Simulation summary

formula & symmetry & method & theoretical band gap [eV] \\
\hline
La3CeO6 & R-3 & HSE & 2.30 \\
Ca2SbAt & R-3m & HSE & 1.76 \\
Sc$_3$ZnAl$_3$Si$_2$ (scandium zinc aluminum silicide) & P-62m & r²SCAN & 0.00 \\
CsAgHfSe$_3$ (cesium silver hafnium selenide) & P2$_1$/m & HSE & 1.38 \\